Calculated properties

Crystal & Symmetry & Method & Magnetic moment [Bohr magnetons per atom] \\
\hline
double perovskite Ba$_2$LuTaO$_6$ & - & GGA-PBE & 0.00 \\
KCdP & No. 194 & HSEsol & 0.00 \\
Bi$_4$CuCoO$_8$ & No. 85 & r2SCAN+U & 0.00 \\
CaFe2O2S2 & P21/c & r²SCAN & 0.00 \\
U2FeOs & P213 & r²SCAN & 0.05 \\
Na$_2$PbS$_2$ & No. 60 & r²SCAN & 0.00 \\
LiCaC$_2$N & No. 160 & r2SCAN+rVV10 & 0.00 \\
MnFeO$_3$ & No. 15 & r2SCAN+U & 0.00 \\
LaPtSb & No. 160 & r²SCAN & 0.00 \\
LuNi4B & P6/mmm & r²SCAN & 0.00 \\
Co2RhCl6 & Pnnm & r²SCAN & 0.00 \\
wurtzite-derived Zn$_2$PN$_3$ & - & GGA-PBE & 0.00 \\
RbMn$_4$AsSe$_3$ & No. 107 & r2SCAN+rVV10 & 0.00 \\
Ba$_4$BiBr$_5$ & No. 10 & r2SCAN+rVV10 & 0.00 \\
KBaCd$_3$As$_3$ & No. 129 & r²SCAN & 0.00 \\
BeB2C2 & Pbcm & r²SCAN & 0.00 \\
PbBi$_2$Se$_4$ & No. 166 & HSE06+D3 & 0.00 \\
Cs$_2$AgCuBr$_6$ & No. 12 & HSEsol & 0.00 \\
RbAuSe$_3$ & No. 15 & r2SCAN+rVV10 & 0.00 \\
K$_2$Sr(O$_2$)$_2$ & No. 187 & r²SCAN & 0.00 \\
ordered Zr$_{0.5}$Ti$_{0.5}$Co$_2$ & No. 166 & r²SCAN & 0.67 \\
NaCrS2 & Fd-3m & r2SCAN+rVV10 & 0.75 \\
stannite Cu$_2$ZnSnS$_4$ & - & r²SCAN & 0.00 \\
HfTiGe & No. 139 & r²SCAN & 0.00 \\
C$_5$H$_4$OS$_2$ & No. 4 & r2SCAN+D4 & 0.00 \\
Fe$_2$GeO$_5$ & No. 141 & PBE+U & 0.00 \\
brunogeierite (Fe$_2$GeO$_4$) & - & r2SCAN+U & 0.00 \\
TlCuHgTeSe & No. 62 & r2SCAN+rVV10 & 0.00 \\
MoOsIr & No. 10 & r²SCAN & 0.00 \\
Cu$_2$BeTiS$_4$ & No. 111 & r2SCAN+rVV10 & 0.00 \\
Gd$_3$In & No. 221 & r²SCAN & 5.83 \\
ScGa & No. 123 & r²SCAN & 0.00 \\